At the PBE0 level, a neutral sulfur vacancy in InGa3Se3S [P3m1, no. 156] (32-atom host supercell) shows a calculated gap between filled and empty levels of 1.164 eV.
At the WC level, the (010) surface of PtPdGe2 [Pmc21] (18.8 Å film) shows a work function of 4.70 eV.
At the DFT-PBE level, Ga2Al2NP3 [Cm, no. 8] shows a mean distance from P to its 4 nearest neighbours of 2.371 Å.
According to PET-OMat-S (machine-learned potential), VCoSi [F-43m, no. 216] has a formation energy of -0.54 eV/atom.